| Crystal | System | Method | Remark | Ea (from the adsorbed state) [eV] | Saddle-point energy relative to the reactant asymptote [eV] | Reverse barrier from the adsorbed products [eV] | Overall ΔE‡ including the desorption step (greatest rise from any state to any that follows it) [eV] |
|---|---|---|---|---|---|---|---|
| α-cristobalite SiO₂(101) surface with 4.9 single silanol groups/nm² | reaction O-Zr(NEtMe)3* + H2 → O-ZrH(NEtMe)2* + HNEtMe (co-reactant's ligand exchange; following O-H* + Zr(NEtMe)4 → O-Zr(NEtMe)3* + HNEtMe; the grafted Zr is bonded to one O and one OH of the surface), simulation box cross-sectional area: 1.63 nm2 | r²SCAN+rVV10 | this method missed its lab check on barriers; a barrierless path may exist | 0.97 | 0.88 | 0.48 | 1.46 |